DFT results

Q: What does r2SCAN+rVV10 give for orthorhombic CdBi2 (space group Pnnm, #58)?
A: The elongation of the equilibrium shape is 1.23, the flatness of the equilibrium shape is 1.18, the mean surface energy of the equilibrium shape is 0.46 J/m², the formation energy of a 5 nm particle is 0.189 eV per atom and the sphericity of the equilibrium shape is 0.92.

Task: estimate the HSE06 result for orthorhombic CaTa2O6 (calcium metatantalate) (space group Pnma, #62).
Answer: static dielectric constant 40.6
In experiments on CaTa2O6 (phase not stated), the static permittivity is 21.2 (ceramic, microwave frequency).